Mg3Y2Cu [P63/mmc], (10-10) surface, 10.2 Å film by SevenNet-0 (machine-learned potential) → surface formation energy 0.64 J m⁻²
In3Zr5 [Fmmm, No. 69], (110) surface plane, film 12.7 angstroms in thickness by r2SCAN+rVV10 (remark: doubtful: it includes the strain energy of another functional's geometry) → surface formation energy 1.63 J m⁻²
NbMo2Si6 [C222], Hf substituting for Mo, 1 in 8 by GAM (remark: doubtful: it includes the strain energy of another functional's geometry) → substitution energy E_sub 1.07 eV
NbSe2Br2 [C2/m, No. 12] by rVV10 → formation energy per atom -0.89 eV atom⁻¹